HSE06@PBE run on MgO2Zn(11-20) surface (space group P3m1, #156), 4.9 Å film finished: calculated bandgap energy = 3.87 eV; vs observed: Mg0.5Zn0.5O (alloy): band gap 4.5 eV (film, metastable solid solution)
DFT (PBE) run on Al3As2Ga2P3(0 1 0) surface (space group Cm, #8), 7.8 Å film (remark: doubtful: it includes the strain energy of another functional's geometry) finished: surface energy per unit area = 0.74 J/m^2
DFT (PBEsol) run on GeSi2N4 (space group Pm), S substituting for N (site 5 of 8), 12.5% S finished: cell length a = 7.766 angstrom, lattice parameter b = 3.043 angstrom, lattice parameter c = 8.312 angstrom, average distance from the dopant site to its 3 nearest neighbors = 2.172 angstrom, change in cell volume per atom = 10.05 %
HSE06 hybrid DFT run on AlAs3Ga2 (space group P3m1, #156) finished: calculated lowest direct bandgap = 1.615 eV
MACE-MPA-0 (machine-learned potential) run on CHf4N3 (space group I4/mmm, #139) finished: single-crystal elastic constant C44 = 153.5 GPa, Poisson's ratio from the Hill-averaged bulk and shear moduli = 0.257
DFT (PBE) run on Cd3MnS4 (space group I-42m, #121), gallium substituting for cadmium (GaCd) (site 2 of 2), 1 in 12 (remark: doubtful: the moment doesn't fit the electron count, so bands are partly filled on this k-mesh) finished: M_tot per cell = 19.22 μ_B, highest spin moment of any atom = 4.054 μ_B
DFT (PBEsol) run on O4SiSn (space group C2221, #20) finished: enthalpy of formation = -2.11 eV/atom
PBE+D3 run on CdHg2Mg2S5(1 0 0) surface (space group I-4m2, #119), 8.2 Å film (remark: doubtful: the cells may differ in a second way, such as a distortion that only some of them made, so their differences needn't come from the stated change) finished: E_vac − E_CBM = 4.09 eV
r2SCAN meta-GGA run on S6SeSn4Te (space group Pm, #6) (remark: doubtful: it includes the strain energy of another functional's geometry) finished: enthalpy of formation = -0.41 eV/atom
PBE+D3(BJ) run on Pt2SSe5Sn (space group Cm, #8), atomically thin sheet, 2 layers (remark: doubtful) finished: ionization potential (IP) = 5.51 eV
HSE06 hybrid DFT run on YScInN3 (space group P3m1), (11-20) surface, 5.0 Å film finished: calculated bandgap energy = 1.14 eV
DFT (PBE) run on Be8CdCu2Mg (space group P-4m2, #115), gold substituting for copper (AuCu), 1 in 8 finished: N(E) within ~0.4 eV of E_F = 0.175 states/eV per atom
PBE+D3(BJ) run on MoSeTe (space group P63mc) finished: frequency of the lowest Γ-point optical mode (negative values denote imaginary frequencies) = 31.31 cm-1, mean high-frequency relative permittivity = 16.55, zero-frequency electronic refractive index (directional average) = 4.069
PBE+D3(BJ) run on HfSSe (space group P3m1, #156) finished: atomic volume = 22.9 Å³/atom
DFT (PBEsol) run on YN (space group P63/mmc), C substituting for N, 1 in 24 (remark: doubtful: the moment doesn't fit the electron count, so bands are partly filled on this k-mesh) finished: M_tot per cell = 0.750 μ_B, highest spin moment of any atom = 0.377 μ_B
RPBE run on Zr2CN (space group C2/m), (010) surface, 6.6 Å film finished: work function = 2.50 eV
r2SCAN meta-GGA run on GeSb2Se4 (space group R3m, #160), atomically thin sheet, 1 layer (remark: doubtful) finished: E_vac − E_CBM = 5.53 eV
PBE0@PBE run on SiGeO4 (space group Cmmm), (100) surface, 6.1 Å film finished: calculated bandgap energy = 5.55 eV
DFT-LDA run on Sc2Te3 (space group R-3m) finished: enthalpy of formation = -1.20 eV/atom
SevenNet-0+D3(BJ) (machine-learned potential) run on As3Ga8P3Sb2 (space group Pm, #6), neutral vacant gallium site (VGa) (site 6 of 8), 32-atom cell, from the pure elements finished: energy of formation = 1.64 eV
r2SCAN+rVV10 run on CrMo3N4 (space group P-3m1, #164), neutral vacant molybdenum site (VMo) (site 1 of 2), 32-atom cell, from the pure elements (remark: doubtful: it includes the strain energy of another functional's geometry) finished: energy of formation = 0.86 eV
DFT (PBE) run on AlGa2In3P6 (space group P3m1, #156), silicon substituting for gallium (SiGa) (site 1 of 2), 1 in 6 finished: cell length a = 4.064 angstrom, lattice parameter c = 19.76 angstrom, average distance from the dopant site to its 4 nearest neighbors = 2.335 angstrom, change in cell volume per atom = -0.090 %
DFT (PBE) run on C3Si7 (space group Cm, #8), neutral vacant silicon site (VSi) (site 7 of 7), 30-atom cell finished: N(E) within ~0.4 eV of E_F = 0.190 states/eV per atom
r2SCAN meta-GGA run on corundum-type In2O3(0001) surface, 9.8 Å film finished: ionization potential (IP) = 6.70 eV; vs observed: In2O3 (Ia-3): ionisation energy 8.15 eV